Computed values

Compound & Space group & Theory & Remark & Highest Γ-point phonon frequency [cm^-1] \\
\hline
GeSi7C8 & P3m1 & PET-OMat-S (machine-learned potential) & without LO-TO splitting & 904 \\